Simulation summary

* 4H-SiC, Cl_C–Ga_Si pair, 4H polytype, charge -1, spin 1/2, on the hexagonal site of C and the hexagonal site of Si, about C1 symmetry, nucleus: Si with 4 C at 1.89 Å and 1 Si at 2.63 Å, 2.63 Å from the atom with the most spin: DD-PBE0 on HSE06 geometries (remark: rough, as it's sensitive to the k-mesh; the isotropic part lacks core polarization) ²⁹Si isotropic hf coupling (Axx + Ayy + Azz)/3 -21.0 MHz, ²⁹Si anisotropic hyperfine parameter b (with A∥ = a + 2b) -1.58 MHz